First-principles data

amorphous InGaZnO4 (quenching rate = 270 K/ps) containing one interstitial O2 molecule, at a site beside a void where it rests at charge 0 as a triplet O2 molecule, with O bonded to no metal, and O bonded to no metal; HSE06 (relaxed in HSE06) (remark: a learned potential made the glass; not checked against measurements, and a related check on crystals missed; one site in one model; includes a lasting rearrangement of the glass); E_CBM - E(0/−): 0.64 eV
Cl interstitial in amorphous In-Ga-Zn-O (In:Ga:Zn = 1:4:1), Fermi level at the conduction band minimum, against ½Cl2; HISS (remark: a learned potential made the glass; not checked against measurements); σ of the defect formation energy E^f over all sampled sites for q = -1: 0.44 eV
heavily doped InGaZnO4 (R3m) in which 1.4×10²¹ tin atoms per cm³ replace 11.1% of the gallium atoms, crystal with Ga and Zn in separate layers, periodic array of neutral dopants, at the undoped r2SCAN lattice, no spin-orbit coupling; LAK on r²SCAN geometries (remark: not checked against measurements); E_F − E_C (rigid-band approximation, undoped host at the same electron concentration): 1.309 eV; density of states at E_F with the host bands unperturbed and E_F shifted to give the same electron concentration: 2.1e+21 per eV per cm³
Ag–Hf pair (neutral atoms, isolated), lowest electronic state found, classical scattering by the repulsive part of the potential, by centre-of-mass energy; scalar-relativistic r²SCAN (remark: not checked against measurements); elastic momentum-transfer cross section Q_m at 100 eV: 5.02 Å²; elastic momentum-transfer cross section Q_m at 300 eV: 3.30 Å²; elastic momentum-transfer cross section Q_m at 1000 eV: 1.95 Å²; elastic momentum-transfer cross section Q_m at 3000 eV: 1.11 Å²
clean Ir(111), C atom (bonded to 2 H, O and C; one of 4 alike) of intact adsorbed Si(OEt)4, coverage 0.98 per nm²; RPBE ΔSCF on r²SCAN+rVV10 geometries (remark: not checked against measurements); core-level C 1s binding-energy shift (relative to C bonded to 2 H, O and C in gaseous Si(OEt)4, after adding the adsorbate-free surface's work function): -0.47 eV
Mg3In intermetallic (R-3m, #166), r2SCAN structure; HSE06 + Boltzmann transport with a constant mean free path (remark: not checked against measurements); orbital MR (B ⊥ I, Bλ = 100 T nm, three-axis average): 7.1 %; orbital MR (B ⊥ I, Bλ = 1000 T nm, three-axis average): 110 %; orbital Δρ_∥/ρ_0 averaged over three axes at Bℓ = 100 T·nm: 4.0 %; orbital Δρ_∥/ρ_0 averaged over three axes at Bℓ = 1000 T·nm: 47 %
a free-standing (110) film of 4 cation layers cut from rutile (P42/mnm) SnO2, in-plane lattice relaxed, with areas as cut, bare; r²SCAN+rVV10 (remark: not checked against measurements); avg. bond length (cation layer no. 1 from the surface, top/bottom avg.): 2.047 Å; avg. bond length (cation layer no. 2 from the surface, top/bottom avg.): 2.059 Å
clean Mo(110), reaction [C2H5O]* + HfCl4 → Cl* + [C2H5O]HfCl3 at a full inhibitor layer of ethanol (bound by EtOH → C2H5O* + ½ H2; 5.9 per nm²), 1.54 nm² cell, gas at 10 Pa; transition-state theory on optB88-vdW//r²SCAN+rVV10 (remark: not checked against measurements; the separated products may be too high; with estimated vibrations); log10 of the desorption rate constant of the gaseous product in s⁻¹ at 250 °C: 12.5